* La5NS4 in R-3m, No. 166, (11-20) surface, t_film = 4.0 Å: DFT-PBEsol E_vac − EF 2.36 eV
* BaNi3P2 in C2/m, No. 12, (100) surface, t_film = 13.2 Å: WC E_vac − EF 2.74 eV
* Ni2W in P6/mmm, No. 191, (10-10) surface, t_film = 10.5 Å: DFT-HSE06 E_vac − EF 4.89 eV
* Bi2SnZn in I-42d, No. 122, (110) surface, t_film = 9.1 Å: SG4 E_vac − EF 4.10 eV
* CHfNTa in P3m1, No. 156, (11-20) surface, t_film = 7.7 Å: EV93 E_vac − EF 3.49 eV
* Mg5Y in P4/mmm, No. 123, (101) surface, t_film = 16.7 Å: HISS E_vac − EF 3.59 eV
* AgBaF6 in R-3m, No. 166, (11-20) surface, t_film = 11.3 Å: BLYP E_vac − EF 7.89 eV
* CHf4N5Zr2 in C2/m, No. 12, (010) surface, t_film = 4.8 Å: DFT-PBEsol E_vac − EF 3.42 eV
* Hf2N2Zr in R3m, No. 160, (11-20) surface, t_film = 8.0 Å: HSE12s E_vac − EF 3.43 eV
* AgCu5 in Cmmm, No. 65, (010) surface, t_film = 10.9 Å: DFT-r2SCAN E_vac − EF 4.57 eV
* AsAuN2V4 in P-6m2, No. 187, (11-20) surface, t_film = 4.5 Å: WC E_vac − EF 4.19 eV
* Nb2Ru5Ta in Pbam, No. 55, (100) surface, t_film = 8.1 Å: DFT-PBEsol E_vac − EF 4.31 eV